Q: What does EV93 give for the Rh4Co(001) surface (space group C2/m) (11.2 Å thin film)?
A: The magnetization M is 0.5 μB/atom.

Q: What does r²SCAN give for the Mn_Co defect in BaGd2CoO5 (space group Immm) (1 out of 4)?
A: The density of states within about 0.4 eV of the Fermi energy is 0.109 states/eV per atom, the spin polarisation of the electronic states near the Fermi level is -63.44 %, the total spin moment per cell is 68 μB and the maximum site-projected spin moment is 6.915 μB.

Task: estimate the r²SCAN result for the v_N[0] defect (next to 1 Al, 2 Ga and 1 Sc) in Sc3Ga3Al2N8 (space group P-4) (supercell size: 32 atoms, reference: pure elements).
Answer: ΔEf 4.0 eV

Task: estimate the MVS result for RuPtNi2 (space group P4/mmm).
Answer: density of states within about 0.4 eV of the Fermi energy 1.226 states/eV per atom

Q: What does HSE give for the MgHg2S3(100) surface (space group Cmc21) (6.1 Å thin film)?
A: The conduction band minimum below the vacuum level is 3.7 eV.

Q: What does HSE give for the Fr2Ni3S4(110) surface (space group Fmmm) (10.1 Å thin film)?
A: The maximum site-projected spin moment is 0.811 μB.

Task: estimate the r²SCAN result for the v_Nb[0] defect in ScNbSi (space group I4/mmm) (supercell size: 30 atoms, reference: pure elements).
Answer: ΔEf 1.9 eV

Q: What does r2SCAN+D3(BJ) give for the v_S[0] defect (site 6 of 10) in TaMo4S10 (space group Cm) (30-atom simulation cell)?
A: The density of states within about 0.4 eV of the Fermi energy is 0.245 states/eV per atom.

Q: What does r²SCAN give for Sb substituting for Te (site 2 of 2) in KZrTe2 (space group R3m) (1 in 14)?
A: The lattice parameter a is 4.164 Å, the unit cell dimension c is 25.39 Å, the average of the 3 shortest interatomic distances from the doping site is 2.892 Å and the ΔV/V (per-atom volumes) is 0.364 %.

Task: estimate the GGA-PBEsol result for the TaPd3(100) surface (space group Pmmn) (4.5 Å thin film).
Answer: surface formation energy 2.0 J/m²

Q: What does GGA-PBEsol give for the CoNi2(001) surface (space group Immm) (7.3 Å thin film)?
A: The magnetization M is 1.0 μB/atom.

Task: estimate the GGA-PBEsol result for the Cu_Pd defect in Pd2P (space group Fm-3m) (1 out of 16).
Answer: substitutional energy 0.6 eV